Simulation summary

| compound | space group | case | theory | remark | result |
|---|---|---|---|---|---|
| gaseous TiH(iPr)3⁻ | - | doublet, anion of: hydridotriisopropyltitanium | ωB97X-D3(BJ) | - | zero-point vibrational energy 7.584 eV |
| fluorinated m-ZrO$_{2}$(-111) with 18.0 F/nm² | - | ligand transfer F* + TiCl4 → Cl* + TiFCl3, which hands Cl to a top Zr atom (originally bonded to 5 F and 3 O; already with 2 Cl in place of as many F), 1.33 nm² cell | r²SCAN+rVV10 | this method missed its lab check on barriers; a ligand has nearly transferred in the adsorbed state; a lower path may exist; other bonds change too; the products lie above the transition state; the saddle covers only part of the step; the starting surface has a lower form; the surface is metastable, as it has a lower form | E(TS) − E(adsorbed state) 0.18 eV |
| reaction Ir(MeCp)(cod)* → Ir(cyclo[CCH2CH2CHCHCH2CH2CH])(MeCp)* + H* on Ir(111) precovered with 7.4 O per nm² | - | 1.61 nm² cell, cod: 1,5-cyclooctadiene | RPBE//rev-vdW-DF2 | any barrier to entering the layer is left out | transition-state energy relative to the gas-phase reactant 2.13 eV |
| gaseous AlMeI | - | name: iodo(methyl)aluminium | binary-encounter-Bethe (BEB) theory on G0W0 levels//ωB97X-D3(BJ) | not checked against measurements | Maxwellian electron-impact ionization rate coefficient at T$_{e}$ = 2 eV 8.6e-16 m³/s; Maxwellian electron-impact ionization rate coefficient at T$_{e}$ = 3 eV 5.4e-15 m³/s; Maxwellian electron-impact ionization rate coefficient at T$_{e}$ = 5 eV 2.8e-14 m³/s; Maxwellian electron-impact ionization rate coefficient at T$_{e}$ = 10 eV 1.2e-13 m³/s |
| β-Si$_{3}$N$_{4}$ | - | pair made of substitutional C on the Si site and a vacancy on the N sublattice, on the N site with 3 Si neighbours at a mean 1.73 Å, net spin 1 μB at charge +2 and 0 μB at charge +1 | r²SCAN | one charge is never the lowest (negative U); one charge would lose its carrier to a band; such barriers missed their lab check, and real ones can be far lower | classical barrier for hole capture at charge state +1 (configuration-coordinate diagram) 0.47 eV |
| co-substituted antipolar Pbca-Hf$_{0.5}$Zr$_{0.5}$O$_{2}$ with Al at a cation fraction of 6.25% and F at an anion fraction of 3.12% | - | stress-free, one quasi-random Hf15Zr15Al2O62F2 cell | LDA | not checked against measurements | pseudocubic lattice parameter, shortest axis 4.956 angstrom; length of the middle pseudocubic axis 5.009 angstrom; long-axis lattice parameter of the pseudocubic cell 5.160 angstrom |
| Ga-site-doped GaAs (F-43m) with 6.9×10²⁰ Al atoms per cm³ (3.12% of that sublattice) | - | periodic array of neutral dopants, at the undoped r2SCAN lattice, no spin-orbit coupling | LAK on r²SCAN geometries | not checked against measurements | conduction valley offset ΔE$_{L}$ from the band edge (undoped host) 0.269 eV; change in L-valley energy upon doping, measured from the conduction band edge -0.009 eV |
| a-SiO$_{2}$ at a surface coverage of 4.1 OH/nm² | - | reaction O-H* + SiH3Cl → O-SiH3* + HCl (first ligand exchange), 1.45 nm² cell | transition-state theory on HSE06-D3(BJ)//r²SCAN+rVV10 | r2SCAN+rVV10 missed its lab check on barriers; one patch of a glass that a learned potential made | log10 k for the surface reaction of the adsorbed reactant (k in s⁻¹, 300 °C) 1.4; log10 k for the surface reaction of the adsorbed reactant (k in s⁻¹, 400 °C) 2.8 |
| an O vacancy near the interface of SiO2 on the polar faces of 4H-SiC | - | 0.4 Å into the amorphous SiO2 from interface 2, the C face, (000-1), of 4H-SiC against SiO2, total charge 0, reaction: Si-C + H2O → Si-OH + H-C | r²SCAN+rVV10 | one path at one site in one model; the top is that of the reactants' approach, before the bond breaks; not checked against measurements | barrier for the forward reaction 0.21 eV; reverse barrier 3.10 eV |
| bilayer ZnCl$_{2}$ with CdI$_{2}$-type layers stacked antiparallel in AbC AcB order | - | sites lettered from the bottom, anions in capitals | rev-vdW-DF2 with spin-orbit coupling | not checked against measurements | vacuum-aligned VBM at Γ (upper-side vacuum) -7.917 eV; proportion of the valence-band-edge state localised in layer 1 from the bottom 53 %; proportion of the valence-band-edge state localised in layer 2 from the bottom 47 %; CBM at Γ vs. vacuum (top surface) -3.679 eV; layer 1 contribution to the CBM (layers counted from the bottom) 50 %; layer 2 contribution to the CBM (layers counted from the bottom) 50 % |
| H$_{3}$PO$_{4}$-induced rupture of the Si-O linkage in the Si(C$_{6}$H$_{5}$)(OH)$_{2}$-OSiH$_{3}$ cluster (a model of a low-k film or a silane monolayer) in aqueous solution | - | 3 further explicit waters, etchant at 1 mol/L, associative path | r²SCAN-D4/SMD//B3LYP-D4 | this method missed its lab check | Gibbs energy of activation at 25 °C taken as the largest increase from the reactants or any preceding minimum 66.1 kJ mol⁻¹; log10 of the Eyring rate constant per bond (s⁻¹) at 25 °C and 1 M etchant 1.2 |
| CaMgSi$_{2}$O$_{6}$ glass | - | one triplet O2 molecule, at one cell's bottleneck, in a ring of 2 Ca, 1 Mg, 3 Si and 6 O atoms, centred 1.74 Å from the nearest atom of the undisturbed glass, closest contact O to O 2.30 Å | r²SCAN+rVV10 | not checked against measurements; a learned potential made the glass; bonds of the glass change; the search can miss sites where the gas takes an electron or reacts; a lower path may be missing | E$_{TS}$ − E$_{gas}$ for permeation (TS: highest point of the easiest path through the glass, gas: free-gas reference state) 2.76 eV; migration energy E$_{m}$ (deepest site to the peak of the lowest-barrier path across the glass) 2.43 eV; ZPE correction to the permeation barrier 0.05 eV |
| cubic ZnSe | - | substitutional P on the Se site, charge -1, Td symmetry | RPBE at r²SCAN's lattice | - | ⟨d(P–Zn)⟩ (defect P, 4 neighbors, 64-site cell, 1 k-point) 2.286 angstrom |
| amorphous In-Ga-Zn oxide (In:Ga:Zn = 1:4:1) | - | O atom (bonded to 1 In, 1 Ga and 1 Zn; 3.32 Å from the defect) at an O vacancy holding one H (charge -1; as H on metal; the missing O was bonded to 1 In and 2 Ga; nearest metals In at 1.8 Å, Ga at 1.8 Å, Ga at 2.4 Å, Ga at 3.2 Å and Ga at 3.3 Å) | HSE06 on r²SCAN geometries | such values missed their lab check; a learned potential made the glass; metals trap two of the electrons, and in HSE06 such forms are almost never as stable as charge +1 | ¹⁷O NMR quadrupolar coupling parameter C_Q 5.30 MHz |
| wurtzite ZnO | P63mc | Tc on Zn's site, charge +3, spin 1, about C3v symmetry, nucleus: Zn with 4 O at 1.90 to 2.24 Å, 3.11 Å from the atom with the most spin, mean of 3 alike | DD-PBE0 on HSE06 geometries | - | ⁶⁷Zn quadrupolar coupling constant C$_{Q}$ 45.6 MHz; spin density integrated over the atom's Voronoi cell 0.008 electrons |
| wurtzite GaN | P63mc | Mn on Ga's site next to a vacancy of Ga, charge +2, spin 5/2, about Cs symmetry, nucleus: N with 3 Ga at 1.93 Å, 3.89 Å from the atom with the most spin, mean of 2 alike | HSE | a state with opposed spins is lower; the ground state is unsure | a$_{iso}$(¹⁴N) 6.91 MHz; nitrogen-14 anisotropic hyperfine parameter (A∥ − a)/2 7.87 MHz; ¹⁴N nuclear quadrupole coupling constant 4.55 MHz; η 0.05; spin density integrated over the atom's Voronoi cell 0.885 electrons; PAW-sphere s spin population of the atom 0.023 electrons |